Calculations on KCaI3 [R3c] with r2SCAN meta-GGA yield a net spin moment of 0.00 μB/atom. With r2SCAN+rVV10, we obtain for LaZnSbO [P4/nmm, tetragonal] a net spin moment of 0.00 μB/atom. Calculations on Cs₃KHf₂O₆ [P1̄, triclinic] with r2SCAN meta-GGA yield a net spin moment of 0.00 μB/atom. Calculations on CaZr₂Ge₂O₆(BO₃)₂ [R3̄, rhombohedral] with r2SCAN meta-GGA yield a net spin moment of 0.00 μB/atom. With r2SCAN meta-GGA, we obtain for VBe₂C₂ [P6₃/mmc, hexagonal] (remark: the magnetic order is undecided) a net spin moment of 0.16 μB/atom. Calculations on InAl₂As₃ [P4̄m2, tetragonal] with r2SCANh yield a net spin moment of 0.00 μB/atom. Calculations on KNa11Al4F24 [R3] with HSEsol yield a net spin moment of 0.00 μB/atom. With r2SCAN meta-GGA, we obtain for BaMgMn₂O₆ [P3̄1m, trigonal] (remark: the magnetic order is undecided) a net spin moment of 0.60 μB/atom. With r2SCAN meta-GGA, we obtain for Ba₂PbTiO₆ [Pmc2₁, orthorhombic] a net spin moment of 0.00 μB/atom. Calculations on Cs₂ScRe(CN)₆ [Fm3̄m, cubic] with r2SCAN+rVV10 yield a net spin moment of 0.00 μB/atom. With r2SCAN meta-GGA, we obtain for LiAlSi₂C₃ [Cmc2₁, orthorhombic] a net spin moment of 0.00 μB/atom. With r2SCAN+rVV10, we obtain for Ga₂GeAs₂ [Imm2, orthorhombic] a net spin moment of 0.00 μB/atom. With r2SCAN+U, we obtain for MnFe₃O₄ [P1̄, triclinic] a net spin moment of 0.12 μB/atom. Calculations on Ba₂CdSbO₆ [Fm3̄m, cubic] with r2SCAN meta-GGA yield a net spin moment of 0.10 μB/atom. With r2SCAN+rVV10, we obtain for Zn₂AlAsSe₂ [Cmc2₁, orthorhombic] a net spin moment of 0.00 μB/atom. Calculations on RbTiO(NO3)3 [P21] with r2SCAN+rVV10 yield a net spin moment of 0.00 μB/atom. With r2SCAN meta-GGA, we obtain for Hf3CoRh2Bi3 [I-4m2] a net spin moment of 0.00 μB/atom. Calculations on SrMg₂Ga₂N₄ [P4/m, tetragonal] with r2SCANh yield a net spin moment of 0.00 μB/atom. Calculations on BaCaPH [R3m, rhombohedral] with r2SCAN+rVV10 yield a net spin moment of 0.00 μB/atom. Calculations on AlS (aluminum monosulfide) [C2/m, monoclinic] with r2SCAN meta-GGA yield a net spin moment of 0.00 μB/atom. Calculations on BaNb3O8 [Amm2] with r2SCAN meta-GGA (remark: the magnetic order is undecided) yield a net spin moment of 0.05 μB/atom. With r2SCAN+rVV10, we obtain for Ge4S5 [Immm] a net spin moment of 0.00 μB/atom. With r2SCAN+rVV10, we obtain for BiSb₃SiTe₃ [C2/m, monoclinic] a net spin moment of 0.00 μB/atom. Calculations on Li3InBi2 [I-42d] with r2SCAN+rVV10 yield a net spin moment of 0.00 μB/atom. With r2SCAN meta-GGA, we obtain for Li₂Ni₃O₅ [R3̄m, rhombohedral] (remark: the magnetic order is undecided) a net spin moment of 0.40 μB/atom. Calculations on Ba₂HfZrO₆ [Fm3̄m, cubic] with GGA-PBEsol yield a net spin moment of 0.00 μB/atom. With r2SCAN meta-GGA, we obtain for Pr₂₃Os₇Tl₄ [P6₃mc, hexagonal] (remark: 4f moments left out) a net spin moment of 0.00 μB/atom. With r2SCAN meta-GGA, we obtain for Y₂Al₃Ge [R3̄m, rhombohedral] a net spin moment of 0.00 μB/atom. Calculations on RbGeI₃ (rubidium germanium iodide) [Pna2₁, orthorhombic] with r2SCAN+rVV10 yield a net spin moment of 0.00 μB/atom. Calculations on Cu3Si [P63/mmc] with r2SCAN meta-GGA yield a net spin moment of 0.00 μB/atom. With HSEsol, we obtain for Sn₃O₄ (tritin tetroxide) [P2₁/c, monoclinic] a net spin moment of 0.00 μB/atom. With r2SCAN+D4, we obtain for Bi2Se2Cl7 [P4/n] a net spin moment of 0.00 μB/atom.